DFT results

Formula & Symmetry & System & expt. & Theory & Remark & Result \\
\hline
BiSnAg & P$\bar{4}$3m, no. 215 & - & - & OFR2 & - & density of states within about 0.4 eV of the Fermi level 0.528 states/eV per atom \\
PtZnF$_{6}$ & R$\bar{3}$, no. 148 & - & - & hybrid DFT (HSE06) & - & mean electron mass 1.57 m_e \\
Hf$_{2}$Ti$_{3}$Cr$_{2}$N$_{7}$ & R3m, no. 160 & - & - & DFT (PBEsol) & - & density of states within about 0.4 eV of the Fermi level 0.360 states/eV per atom; spin polarisation near the Fermi level -9.31 %; largest spin moment on one atom 2.000 μB \\
Ni$_{5}$GeSi & P4/mmm, no. 123 & - & - & TM & - & density of states within about 0.2 eV of the Fermi level 0.274 states/eV per atom \\
CdPbSe$_{2}$ & C2/m, no. 12 & - & - & DFT (LDA) & doubtful: the gap is so narrow that the bands may be crossed or inverted & calculated smallest direct gap 0.939 eV \\
Sc2Cu2Sn & P4/mbm & - & - & PET-MAD-S 1.6 (machine-learned potential) & - & bulk modulus 81 GPa \\
CrV$_{6}$Ge & Pm$\bar{3}$, no. 200 & - & - & SCAN & - & volume 12.9 Å³/atom \\
PbV$_{3}$ & Cmcm, no. 63 & - & - & hybrid DFT (HSE06) & - & energy of formation 0.05 eV/atom \\
WYN$_{3}$ & Pmc2$_{1}$, no. 26 & - & - & DFT (PBEsol) & - & onset of strong absorption (10 per μm) 2.422 eV; reflectance at 589 nm 34.64 %; refractive index at 589 nm 3.858; refractive index at 193 nm 2.284; extinction coefficient at 193 nm 1.891 \\
Y$_{2}$MgSe$_{4}$ & Aem2, no. 39 & - & - & DFT (LDA) & doubtful: it includes the strain energy of another functional's geometry & energy relative to the I-4 order 8.488 meV/atom \\
In2Ga2ZnCuO8 & Pm & +2% uniaxial strain along [010], other dimensions held & - & DFT (PBEsol) & - & net moment 0.07 μB/atom \\
NbCl$_{5}$ & P6$_{3}$/mmc, no. 194 & - & NbCl5 (monoclinic, C2/m): density = 2.78 g/cm³ (calculated from X-ray cell) & HSE06+D3 & - & density 2.299 g/cm³; mean distance to the nearest neighbour 2.273 Å; mean distance from the Nb site to its 5 nearest neighbours 2.277 Å \\
SnIn$_{2}$F$_{6}$ & Fm$\bar{3}$m, no. 225 & - & - & DFT (r2SCAN) & - & calculated band gap 3.51 eV \\
PbRb$_{2}$Te$_{2}$ & Ibam, no. 72 & +1.5% biaxial strain in the (001) plane, other dimensions held & - & TPSS & - & calculated band gap 1.58 eV \\
Mo$_{2}$CaO$_{4}$ & I4$_{1}$/amd, no. 141 & - & - & SCAN+rVV10 & - & mean electron mass 0.64 m_e \\
IrAlCoCu & P3m1 & - & - & SevenNet-l3i5 (machine-learned potential) & - & lowest optical phonon at the zone centre (negative if imaginary) 65.30 cm⁻¹ \\